Calculated properties

We ran PBEsol at r2SCAN's lattice on S replacing P next to a P antisite on the In site (S<sub>P</sub>–P<sub>In</sub>) in cubic InP (F-43m) (defect charge +1, point group C3v) (remark: further local modes may be missing) and found that its mean separation of the defect's phosphorus atom from 3 neighbouring phosphorus atoms in a cell of 64 lattice sites sampled at one k-point is 2.280 angstrom and its average distance between the defect S and its 3 neighbouring In atoms in a supercell of 64 lattice sites sampled at a single k-point is 2.527 angstrom.
We ran rev-vdW-DF2 on the decomposition of surface-bound CH<sub>2</sub>C(O)O to surface-bound CHC(O)O and hydrogen adatom on Pt(111) (remark: not checked against measurements) and found that its ΔE<sub>rxn</sub> (species adsorbed separately) is -0.05 eV.
We ran r²SCAN on an O atom (bonded to 3 In and 1 Ga; 3.69 Å from the defect) at interstitial H (charge -1; as a hydroxyl; nearest metals Ga at 2.3 Å, Ga at 2.6 Å, In at 2.6 Å, Ga at 2.6 Å and In at 2.7 Å) in non-crystalline In-Ga oxide of metal composition In:Ga = 1:1 (remark: not checked against measurements; a learned potential made the glass; metals trap two of the electrons, and in HSE06 such forms are almost never as stable as charge +1; includes a lasting rearrangement of the glass; without the cell's charged background, about 0.2 eV higher per unit of positive charge; with the core hole its sign may differ) and found that its O 1s binding energy shift in the initial-state approximation, relative to the O mean in the pristine film is -0.16 eV and its initial-state contribution to the O 1s binding energy shift, referenced to the same atom with no defect present is -0.14 eV.
When an O atom (bonded to 2 Ga and 1 Zn at 1.84 to 2.08 Å) in amorphous Ga-Zn oxide (Ga:Zn = 5:1) (defect-free, quenched sample 8) is calculated with r²SCAN (remark: such values missed their lab check; a learned potential made the glass), the ¹⁷O C_Q is 5.32 MHz and the η (EFG) is 0.49.
When a neutral S atom on Si's site in H-terminated Si(001)-(2×1) under −3.0% biaxial strain (in-plane supercell area of 2.22 nm²) is calculated with HSE06-D3(BJ)//r2SCAN+rVV10 (remark: r2SCAN+rVV10 missed its lab check; a carrier lies partly on the slab's underside; includes a rearrangement of the surface; its electronic state is in doubt; the dopant has lost some of that site's bonds), the E<sub>seg</sub>(9→4, between dimer rows), negative if favourable is -0.09 eV.
When the reaction O-Ti(C5H5)(NMe2)2* + O3 → O-Ti(NMe2)2(C5H5O3)* (oxidant's insertion; following O-H* + TiCp(NMe2)3 → O-Ti(C5H5)(NMe2)2* + HNMe2; the grafted Ti is bonded to one O of the surface) on hydroxylated α-cristobalite SiO<sub>2</sub>(101) with 4.9 single silanols per nm² (A = 1.63 nm² per surface cell) is calculated with rev-vdW-DF2//r2SCAN+rVV10 (remark: not checked against measurements; a higher saddle may lie on the way; an electron probably moves on adsorption; one determinant describes ozone poorly; the surface has already gained unpaired spins), the activation energy from the adsorbed state is 0.68 eV.
We ran HSE06 on r2SCAN geometries on silver interstitial at the 30° Shockley partial in Ge (Fd-3m) (Burgers vector 1/6⟨112⟩, line along ⟨110⟩, glide plane (111), core structure: glide set, with its core atoms paired along the line, one defect per 16.1 Å of line) (remark: the same calculation in r2SCAN missed its lab check in Si; an electronic state is unsure) and found that its E<sub>b</sub> to the dislocation (q = +1, E<sub>b</sub> > 0 attractive) is 1.12 eV.
We ran transition-state theory with Eckart tunneling on r2SCAN-D4//ωB97X-D3(BJ) on the gas-phase protolysis Rh(C2H4)2Cp + PH3 → Rh(C2H4)2(PH2) + CpH (remark: the same calculation in ωB97M-V missed its lab check on rates) and found that its log10(k<sub>∞</sub>/cm³ molecule⁻¹ s⁻¹) at 100 °C is -29.6, its log10(k<sub>∞</sub>/cm³ molecule⁻¹ s⁻¹) at 200 °C is -26.3, its log10(k<sub>∞</sub>/cm³ molecule⁻¹ s⁻¹) at 300 °C is -24.1 and its log10(k<sub>∞</sub>/cm³ molecule⁻¹ s⁻¹) at 400 °C is -22.5.
When a Si-site vacancy next to Ga replacing Si (V<sub>Si</sub>–Ga<sub>Si</sub>) in zincblende Si<sub>0.5</sub>Ge<sub>0.5</sub> (an ordered alloy, charge 0, spin 1/2, about C1 symmetry, nucleus: Si with 4 Ge at 2.38 to 2.40 Å, 2.4 Å from the atom with the most spin) is calculated with DD-PBE0 on HSE06 geometries, the Voronoi atomic spin population ρ is 0.039 electrons.
We ran r2SCAN+rVV10 on the reaction GeH4(g) + H* → GeH3* + H2(g) (exchange with a surface group; the molecule's Ge atom gives one of its own H atoms to the leaving group, and takes the surface's) at a surface Sn atom next to Ge on H-covered Ge(001)-2×1 (2.56 nm² cell) (remark: the path's product lies well above the lowest) and found that its zero-point energy correction to the reaction energy from the separated reactants to the separated products is -0.15 eV.
We ran HSE06 on r2SCAN geometries on an In atom (bonded to 6 O at 2.12 to 2.30 Å) (the higher in coupling of 2 such) in non-crystalline In-Zn oxide of metal composition In:Zn = 2:1 (defect-free, melt-quenched sample 8) (remark: such values missed their lab check, which had only other elements; a learned potential made the glass) and found that its quadrupole coupling constant C_Q of ¹¹⁵In is 201 MHz.
When Li dissolved in N1 V1 (P-6m2) (chemical-potential range limited by precipitation of the pure elements or by vacancies forming spontaneously, without other compounds as competing phases) is calculated with r²SCAN (remark: not checked against measurements; this route is in doubt), the equilibrium activation energy for diffusion by the interstitial mechanism, relative to its most stable site (V-rich limit) is 3.83 eV and the equilibrium activation energy for diffusion by the interstitial mechanism, relative to its most stable site (N-rich limit) is 6.54 eV.
We ran r²SCAN on a N interstitial next to Zr replacing Hf (N<sub>i</sub>–Zr<sub>Hf</sub>) in monoclinic HfO<sub>2</sub> (O site (3 × Hf, 2.04–2.14 Å), q = -1) and found that its O Bader charge (one atom, 1.5 Å from the defect center) is -0.91 e, its Bader charge of one O atom 2.1 Å from the defect center (lower value of the 2 types at that distance) is -1.35 e, its net Bader charge of one oxygen atom located 2.1 Å from the center of the defect, for the higher-valued of 2 kinds of site there is -1.29 e, its O Bader charge (one atom, 2.2 Å from the defect center) is -1.34 e, its Hf Bader charge (one atom, 2.5 Å from the defect center) is 2.60 e and its Hf Bader charge (one atom, 2.6 Å from the defect center) is 2.61 e.
We ran HISS on Tc replacing Zr (Tc<sub>Zr</sub>) in monoclinic ZrO<sub>2</sub> (net magnetization 1 μB (q = -2), 2 μB (q = -3)) (remark: the spin is unsure; a lower electronic state was found; one charge is never the lowest (negative U); one vibration describes it poorly; the carrier changes its orbital on the way; such barriers missed their lab check, and real ones can be far lower) and found that its classical electron capture barrier at charge -2 from the configuration coordinate diagram is 0.95 eV and its Marcus electron-capture barrier, q = -2 is 0.38 eV.
We ran HSE06 on Os replacing Ga (Os<sub>Ga</sub>) in wurtzite GaN (charge +3, spin 1, about C3v symmetry, nucleus: Os with 4 N at 1.86 to 1.88 Å, part of the defect and with the most spin) and found that its Voronoi atomic spin population ρ is 1.108 electrons, its local s-channel spin population (PAW-sphere projection) is 0.070 electrons, its site-projected net spin of p character (PAW sphere) is 0.003 electrons, its N<sub>d</sub>↑ − N<sub>d</sub>↓ in the atom's PAW sphere is 1.120 electrons and its f-electron spin density integrated over the atomic PAW sphere is -0.011 electrons.
We ran HSE06 on Ag replacing Si (Ag<sub>Si</sub>) in β-SiC (3C polytype, charge -1, spin 1, about C3v symmetry, nucleus: Ag with 4 C at 2.12 to 2.15 Å, part of the defect, 2.15 Å from the atom with the most spin) (remark: transition-metal guests' couplings missed their lab check; the orbital term is left out, and may be large) and found that its (A<sub>∥</sub> − A<sub>iso</sub>)/2 for ¹⁰⁷Ag is 10.9 MHz.